Simulation summary

crystal	space group	functional	result
Fe1 P1 W1	Pnma, No. 62	DFT-PBEsol	Wulff-shape surface energy Σγ_hkl A_hkl/ΣA_hkl 2.47 J/m²; largest {hkl} Wulff area fraction 59 %; ECS flatness 1.03; elongation ratio of the Wulff shape 1.03; degree of sphericity of the equilibrium crystal habit 0.92; formation energy of a 5 nm nanoparticle -0.332 eV per atom
Al1 N1 O2 Zn2	Cmc21, No. 36	DFT-HSE06	calculated min. direct gap 3.09 eV